Simulation summary

formula & case & method & remark & result \\
\hline
gas-phase electron-impact dissociative ionization e + BH$_3$(OH$_2$) → BH$_3$⁺ + H$_2$O + 2e & - & PBE0-D3(BJ)//ωB97X-D3(BJ) & not checked against measurements & thermochemical threshold energy at 0 K 12.30 eV \\
amorphous In-Ga-Zn oxide (In:Ga:Zn = 5:1:3) & O atom (bonded to 1 In and 2 Ga at 1.85 to 2.20 Å), defect-free, quenched sample 2 & HSE06 on r2SCAN geometries & such values missed their lab check; a learned potential made the glass & quadrupole coupling C_Q of ¹⁷O 5.05 MHz \\
the gas-phase dissociation SiHFI2 → SiFI2 + H & - & r2SCAN-D4//ωB97X-D3(BJ) & not checked against measurements & bond dissociation energy at 0 K 3.51 eV \\
a-InGaZnO$_4$ (cooling rate 270 K/ps) & O atom (bonded to 3 In; 3.64 Å from the defect) at interstitial H (charge -1; as a hydroxyl; nearest metals Ga at 2.6 Å, Zn at 2.6 Å, Ga at 2.7 Å, Zn at 2.7 Å and In at 3.0 Å) & HSE06 on r2SCAN geometries & such values missed their lab check; a learned potential made the glass; it may ionize in a larger cell; metals trap two of the electrons, and in HSE06 such forms are almost never as stable as charge +1; includes a lasting rearrangement of the glass & quadrupole coupling C_Q of ¹⁷O 5.72 MHz \\